At the r²SCAN level, orthorhombic NaCuZrTe3 in Pnma shows a volume of 27.8 A^3/atom.